When an O atom (bonded to 2 Ga and 1 Zn at 1.85 to 2.07 Å) in InGaZnO4 (amorphous, quench rate = 3 K/ps) (defect-free quenched configuration #8) is calculated with r2SCAN with semicore states (remark: such values missed their lab check; a learned potential made the glass; the sign means little, as η is near 1), the ¹⁷O C_Q is 2.57 MHz.